Computed values

| Formula | System | Functional | Remark | Result |
|---|---|---|---|---|
| hydroxylated hexagonal La2O3(0001), with 10.0 OH per nm² | surface O atom (bonded to 5 La; 3.2 Å below the adsorbate-free surface's top heavy atom) beside the adsorbed product of the step O-H* + O-Hf(C5H5)(NMe2)2* → (O)2Hf(C5H5)(NMe2)* + HNMe2 (earlier: HfCp(NMe2)3 binds at O-H and loses NMe2 as HNMe2), coverage 0.83 per nm² | r2SCAN ΔSCF on r2SCAN+rVV10 geometries | its lab check passed, but had no case like this; one of several forms of this termination; the surface is metastable, as it has a lower form; the substrate's O line converged slowly; the product may have lower forms | O 1s CLS in the initial-state approximation, relative to the substrate peak -0.21 eV |
| amorphous InGaZnO_x (In/Ga/Zn molar ratio 5/1/6) | O atom (neighbours Zn at 2.01 Å (which has 4 O), In at 2.09 Å (4 O), In at 2.24 Å (5 O), In at 2.30 Å (6 O); 2.6 Å from the defect) at an O vacancy holding one H (charge +1; as H on metal; the missing O was bonded to 3 In and 1 Zn; nearest metals Zn at 2.0 Å, In at 2.3 Å, In at 2.4 Å, In at 2.8 Å and In at 2.8 Å) | r2SCAN ΔSCF | not checked against measurements; a learned potential made the glass; without the cell's charged background, about 0.2 eV higher per unit of positive charge | core-electron binding energy shift ΔCEBE of O 1s from the O mean in the defect-free film 0.53 eV |